Simulation summary

formula	space group	case	method	remark	result
Sb3Te2S2	C2/m	(10-1) surface	r2SCAN+rVV10	-	IP 4.54 eV
FeCo3	Fm-3m	-	r2SCAN, quasi-harmonic to first order	-	r²SCAN orientation-averaged coefficient of linear thermal expansion at 300 K 8.67 ppm/K; linear thermal expansivity α averaged from 300 K to 1000 K using the r2SCAN meta-GGA 9.4 ppm/K; average Grüneisen parameter at 300 K (r2SCAN) 1.48; r2SCAN thermal pressure coefficient at 300 K 5.15 MPa/K
Mn₄Si₂Tb	P4₂/mnm, tetragonal	-	r²SCAN	-	theoretical density 6.43 g/cc; energy relative to the most stable decomposition products -30 meV/atom; electronic density of states at the Fermi level N(E_F) 0.49 per eV per atom
RuSn₄(111) surface	Ccce, orthorhombic	-	GGA-PBEsol	-	surface energy per unit area 0.77 J m-2
Dy2ZrN3	P-3m1	-	r²SCAN	-	elastic shear modulus 150 GPa; Young's modulus 362 GPa
β-Li3PO4	Pmn21	(230) surface	r2SCAN+rVV10	-	surface energy per unit area 0.72 J m-2
Ca2GaPN4	Pmn21	-	r²SCAN	-	electronic dielectric permittivity ε_el (r2SCAN meta-GGA) 4.92
B₄Rh₈Zn₅(310) surface	Cmmm, orthorhombic	-	r²SCAN	-	surface energy per unit area 1.89 J m-2
Ga₂RuY	Pnma, orthorhombic	-	GGA-PBEsol	-	elastic shear modulus 35 GPa; Young's modulus 95 GPa
Tb2SeS	R3m	-	r²SCAN	4f moments left out	total magnetic moment per atom 0.00 μ_B/atom
Li3AgS2	Ibam	-	HSE	-	formation energy from the elements -1.13 eV atom⁻¹
TiTa2Nb2	C2/m	-	anisotropic Eliashberg theory in PBEsol, with spin-orbit coupling	-	anisotropic Eliashberg T_c with SOC 17.4 K
HfSn₂	P6₂22, hexagonal	-	r2SCAN+rVV10, for the best-conducting or the mean polarisation	above a zero of ε1 at 0.92 eV that is too damped to count	first plasmon energy E_p (best-conducting or mean polarisation) 14.94 eV
Hf3RhO	Cmcm	-	Boltzmann equation in r2SCAN	without scattering by electrons; metallic, and in good metals electrons carry most of the heat; the lattice part leaves out scattering by electrons, so may be too high	κ_L,max/κ_L,min at 300 K (r2SCAN, BTE) 1.66; minimum principal component of κ_ph(300 K) from the BTE at the r²SCAN level 2.68 W/m-K; average lattice thermal conductivity at 300 K (r2SCAN) 3.6 W/m-K
O₆SrTeTi	P312, trigonal	-	r²SCAN	-	lattice thermal conductivity along the most conductive direction at 300 K (BTE, r2SCAN) 6.88 W/m-K
Hf₂O₆Ti(310) surface	Pbcn, orthorhombic	-	r²SCAN	-	surface energy per unit area 1.47 J m-2
Hf₇O₁₆Ti	P1, triclinic	-	r²SCAN	-	formation energy from the elements -3.70 eV atom⁻¹
Rh₂ScSn₂	P4/nmm, tetragonal	-	r²SCAN	-	rms group velocity of electrons at the Fermi energy 4.34 10⁵ m/s; plasma frequency for light polarized along a 4.09 eV; plasma energy along the b direction 4.09 eV; plasma frequency ω_p along c 3.41 eV
BaO₅Zr₂(001) surface	Cmcm, orthorhombic	-	r²SCAN	-	surface energy per unit area 0.99 J m-2
B₂MgNi₅(110) surface	Immm, orthorhombic	spin polarisation off	r²SCAN	-	surface energy per unit area 2.23 J m-2
CuMg4O2(AsO4)2	P-1	-	r2SCAN+U	-	elastic shear modulus 39 GPa; Young's modulus 97 GPa
SeTe₃Zn₄	R3m, rhombohedral	-	HSE	-	formation energy from the elements -0.66 eV atom⁻¹
C₃HfTi₂	Immm, orthorhombic	-	r²SCAN	-	V/N 11.0 Å³/atom
In2S3	I41md	(101) surface	r2SCAN+rVV10	may be polar	surface energy per unit area 0.61 J m-2
CuFeGa₄O₈	I4̄m2, tetragonal	-	r2SCAN+U	-	V/N 10.4 Å³/atom
B₆Rh₉Y₂	P6/mmm, hexagonal	-	isotropic Eliashberg theory in r2SCAN	-	isotropic Eliashberg T_c 0.0 K
AgI2	C2/m	-	r2SCAN+rVV10	-	formation energy from the elements -0.16 eV atom⁻¹
Aurivillius-phase BaBi₂Nb₂O₉	-	-	HSE	with spin-orbit coupling	energy relative to the most stable decomposition products 43 meV/atom
CNbV	P3m1, trigonal	-	r²SCAN	-	theoretical density 6.90 g/cc; energy relative to the most stable decomposition products 74 meV/atom; cohesive energy (E_coh) 6.75 eV atom⁻¹; electronic density of states at the Fermi level N(E_F) 0.32 per eV per atom
FeO₅SbSr	Pbam, orthorhombic	-	derived from displacements and Berry phases for the dielectric response (r2SCAN+U)	-	ω_min of the polar optical modes 88 cm⁻¹
L12 Ga₃Sc	-	-	r²SCAN	-	line resistivity at 8 nm linewidth and 300 K (square cross-section, r2SCAN with any spin-orbit coupling correction) 25.3 uOhm cm; τ_Drude(300 K) 7.61 fs; Ziman resistivity ρ_e-ph at T = 77 K (r²SCAN plus SOC correction, if any) 1.93 uOhm cm; unscreened plasma frequency ω_p from the r²SCAN functional 7.13 eV; (1/ρ)(dρ/dT) of the phonon-limited resistivity at 300 K in r2SCAN with any SOC correction 0.364 % per K; maximum-to-minimum directional resistivity ratio from r2SCAN with any spin-orbit coupling correction 1.00
Cs2TeO4	Pnma	(012) surface	r2SCAN+rVV10	-	surface energy per unit area 0.35 J m-2